Calculated properties

monoclinic Au3Cd2 (C2/m, no. 12), (001) surface plane, film thickness 9.5 Å by revPBE => density of states within about 0.2 eV of the Fermi level 0.294 states/eV per atom
monoclinic HfTi (C2/m, no. 12) by PBEsol (remark: doubtful: it includes the strain energy of another functional's geometry) => formation energy 0.04 eV/atom
tetragonal sodium zinc antimonide (P4/nmm, no. 129), (100) surface plane, film thickness 6.6 Å by WC => ionization potential 3.32 eV
germanium-III, (001) surface plane, 5.4 Å film with H-terminated surfaces by HSE06 => electron affinity 3.13 eV
hexagonal diamond Si (P63/mmc), (0001) surface, 6.3 Å film, hydrogen-capped by PBEsol => ionization potential 4.71 eV
InGa3Al2P6 (R3), neutral Ga-on-P antisite (site 3 of 4), 24-atom cell, from the pure elements by r2SCAN+rVV10 (remark: doubtful: it includes the strain energy of another functional's geometry) => formation energy 2.93 eV
orthorhombic NbPt2 (Immm, no. 71), (001) surface plane, film thickness 16.9 Å by PBEsol => mean distance to the nearest neighbour 2.772 Å, distance between the film's outermost nuclei 15.34 Å, shortest distance between two atoms 2.760 Å
cubic MnNi2Al (Fm-3m, no. 225), (110) surface plane, film thickness 4.0 Å by PBEsol => surface energy 2.04 J/m2
orthorhombic PtPdSi2 (Pmc21, no. 26), (010) surface plane, film thickness 6.1 Å by PBEsol => work function 4.82 eV
tetragonal YCuCoP2 (I-4m2, no. 119), (100) surface plane, film thickness 7.7 Å by PBEsol => calculated band gap 0.00 eV
monoclinic MgCdCl4 (C2/m, no. 12), sheet, 3L by HSE06 => calculated smallest direct gap 5.458 eV
orthorhombic Pb5S4Se (Immm, no. 71) by PET-OMat-S (machine-learned potential) (remark: without LO-TO splitting) => highest zone-center phonon 216 cm-1
monoclinic SnPtSe4 (P2/m, no. 10), sheet, 4L by rVV10 => electron affinity 5.07 eV
hafnium metal, (11-20) film, ca. 10 Å thick, outermost hafnium exchanged for scandium by PBE => work function 3.01 eV
hcp iridium (P63/mmc, no. 194), (10-10) surface plane, film thickness 11.9 Å by PET-OMat-S (machine-learned potential) => surface energy 2.20 J/m2
orthorhombic CaCdS2O8 (Amm2, no. 38), (010) surface plane, film thickness 3.5 Å by vdW-DF2 => electron affinity 4.42 eV
orthorhombic MgZnSc2Al2O8 (Imm2, no. 44) by PBEsol (remark: doubtful) => hole mass (harmonic mean over directions) 1.053 m_e
NbWS3Se (P3m1), neutral Se-on-W antisite, 24-atom cell by GFN1-xTB (tight binding) => density of states within about 0.4 eV of the Fermi level 0.639 states/eV per atom
rhombohedral Pb2STe (R-3m, no. 166), neutral Va(S), 28-atom host supercell by PBEsol => mean outward shift of the defect site's first shell of neighbours -0.052 Å, largest shift of a host atom 0.068 Å
monoclinic silver diphosphide (P21/c, no. 14), neutral P(i), phosphorus-rich, 24 atoms/cell by PBE+D3 (remark: doubtful: it includes the strain energy of another functional's geometry) => formation energy 2.37 eV
InGa2P3 (I-4m2), neutral P-on-Ga antisite, 30-atom cell, from the pure elements by PET-OMat-S (machine-learned potential) => formation energy 2.52 eV
rhombohedral diantimony trisulfide (R-3m, no. 166), sheet, 3L by HSE06@PBE => calculated smallest direct gap 0.724 eV [measured: bulk Sb2S3 (Pnma): smallest direct gap = 1.72 eV (single crystal, direct, optical absorption)]
trigonal Cd3Zn3S4Se2 (P3m1, no. 156), neutral S(Se) (next to 1 Cd and 3 Zn), supercell size: 36 atoms, reference: pure elements by MACE-MPA-0 (machine-learned potential) => formation energy -0.07 eV
monoclinic Li4Mn3FeAs4O16 (Pm, no. 6) by CHGNet 0.3.0 (machine-learned potential) (remark: not the ground state) => shear modulus (Hill average) 20.99 GPa, Young's modulus (Hill average) 56.10 GPa, highest zone-centre vibration of the computed cell 757.8 cm⁻¹, energy of mixing from LiMnAsO4 and LiFeAsO4 in the Pnma structure -0.420 meV/atom, Poisson's ratio (Hill average) 0.336, longitudinal speed of sound in a polycrystal 4.634 km/s
Fe2Co (Fmmm) by SevenNet-0 (machine-learned potential) => volume 11.0 Å³/atom
monoclinic In3NPAs (Cm, no. 8), (010) surface plane, film thickness 8.1 Å by HSE06+D3(BJ) => ionization potential 5.61 eV
monoclinic PtCu2 (P21/m, no. 11), (100) surface plane, film thickness 8.9 Å by LDA => density of states within about 0.2 eV of the Fermi level 0.476 states/eV per atom
trigonal InGaAlN3 (P3m1, no. 156), neutral Va(N) (next to 1 Al and 3 In), supercell size: 36 atoms, reference: pure elements by PBE (remark: doubtful: it includes the strain energy of another functional's geometry) => formation energy 1.63 eV
Rb3Bi (P63/mmc), (0001) surface, 11.6 Å film by PBE => ionization potential 2.19 eV
L12 Co3Pt by MEAM (force field) => volume 12.6 Å³/atom
HfSSe (P21/m) by HSE06@PBE => calculated band gap 1.34 eV
tetragonal Fe4Co (I4/mmm, no. 139), (001) surface plane, film thickness 21.4 Å by LDA (VWN) => magnetic moment 2.40 μB/atom